First-principles data

When tetragonal mercury(I) chloride (I4/mmm) (+1% equibiaxial strain in (100)) is calculated with LDA (remark: doubtful), the hole conductivity effective mass (directional harmonic mean) is 0.686 m_e.

We ran EAM (force field) on rhombohedral intermetallic Co2AgCu (R3m) (+2% equibiaxial strain in (0001)) and found that its total energy per atom referenced to zero strain is 7.308 meV atom⁻¹ and its half-trace of the in-plane stress tensor (compression negative) is 4.297 GPa.